Calculated properties

With r²SCAN, we obtain for V3AsTe3 (space group P63/m) (remark: without LO-TO splitting) a maximum zone-center phonon frequency (no LO-TO splitting) of 284 cm⁻¹.

With PBEsol+U, we obtain for Ag3RhF7 (space group Cm) (remark: without LO-TO splitting) a maximum zone-center phonon frequency (no LO-TO splitting) of 561 cm⁻¹.

Calculations on Rb6IBr5 (space group C2/m) with r²SCAN+rVV10 (remark: without LO-TO splitting) yield a maximum zone-center phonon frequency (no LO-TO splitting) of 108 cm⁻¹.

With r²SCAN+rVV10, we obtain for Cs2GeS4 (space group C2/m) (remark: without LO-TO splitting) a maximum zone-center phonon frequency (no LO-TO splitting) of 487 cm⁻¹.

Calculations on β-NaFeO2-type lithium thiogallate with r²SCAN (remark: without LO-TO splitting) yield a maximum zone-center phonon frequency (no LO-TO splitting) of 401 cm⁻¹.

Calculations on Ba4P2O (space group I4mm) with r²SCAN+rVV10 (remark: without LO-TO splitting) yield a maximum zone-center phonon frequency (no LO-TO splitting) of 274 cm⁻¹.

Calculations on C2H3O3PPb (space group R-3) with r²SCAN+rVV10 (remark: without LO-TO splitting) yield a maximum zone-center phonon frequency (no LO-TO splitting) of 3200 cm⁻¹.

With r²SCAN+rVV10, we obtain for tetragonal CsAgCl2 (remark: without LO-TO splitting) a maximum zone-center phonon frequency (no LO-TO splitting) of 231 cm⁻¹.

Calculations on ZrCl4 (space group P2/c) with r²SCAN+rVV10 (remark: without LO-TO splitting) yield a maximum zone-center phonon frequency (no LO-TO splitting) of 405 cm⁻¹.

With r²SCAN, we obtain for Tb3Cu3Sb4 (space group I-43d) (remark: without LO-TO splitting) a maximum zone-center phonon frequency (no LO-TO splitting) of 205 cm⁻¹.

Calculations on Cs2Hg3Ge2S8 (space group P-1) with r²SCAN+rVV10 (remark: without LO-TO splitting) yield a maximum zone-center phonon frequency (no LO-TO splitting) of 392 cm⁻¹.

Calculations on Fe6O7F5 (space group C2) with r²SCAN+U (remark: without LO-TO splitting) yield a maximum zone-center phonon frequency (no LO-TO splitting) of 727 cm⁻¹.

With r²SCAN, we obtain for NbAu2 (space group P6/mmm) (remark: without LO-TO splitting) a maximum zone-center phonon frequency (no LO-TO splitting) of 171 cm⁻¹.

Calculations on BaCaP4O12 (space group P21/c) with r²SCAN (remark: without LO-TO splitting) yield a maximum zone-center phonon frequency (no LO-TO splitting) of 1316 cm⁻¹.

Calculations on Rb2CoSe2 (space group Ibam) with r²SCAN+rVV10 (remark: without LO-TO splitting) yield a maximum zone-center phonon frequency (no LO-TO splitting) of 235 cm⁻¹.

Calculations on LuCuO3 (space group Pnma) with r²SCAN (remark: without LO-TO splitting) yield a maximum zone-center phonon frequency (no LO-TO splitting) of 649 cm⁻¹.

Calculations on titanium disulfide (space group P63/mmc) with r²SCAN+rVV10 (remark: has imaginary modes; without LO-TO splitting) yield a maximum zone-center phonon frequency (no LO-TO splitting) of 404 cm⁻¹.

Calculations on Ca3ZnCoO6 (space group C2/c) with r²SCAN+U (remark: without LO-TO splitting) yield a maximum zone-center phonon frequency (no LO-TO splitting) of 642 cm⁻¹.

Calculations on La3Al2CrO9 (space group P-3m1) with r²SCAN+U (remark: has imaginary modes; without LO-TO splitting) yield a maximum zone-center phonon frequency (no LO-TO splitting) of 799 cm⁻¹.

Calculations on Ag3VSeS3 (space group R3m) with r²SCAN+rVV10 (remark: without LO-TO splitting) yield a maximum zone-center phonon frequency (no LO-TO splitting) of 396 cm⁻¹.

Calculations on SrCa(O2)2 (space group C2) with r²SCAN (remark: without LO-TO splitting) yield a maximum zone-center phonon frequency (no LO-TO splitting) of 885 cm⁻¹.

With r²SCAN+rVV10, we obtain for Ag2SnTe3 (space group Cmc21) (remark: without LO-TO splitting) a maximum zone-center phonon frequency (no LO-TO splitting) of 196 cm⁻¹.

Calculations on huntite-type terbium aluminum borate with r²SCAN (remark: without LO-TO splitting) yield a maximum zone-center phonon frequency (no LO-TO splitting) of 1353 cm⁻¹.

With r²SCAN+U, we obtain for CuMn2(PO4)3 (space group P-1) (remark: without LO-TO splitting) a maximum zone-center phonon frequency (no LO-TO splitting) of 1201 cm⁻¹.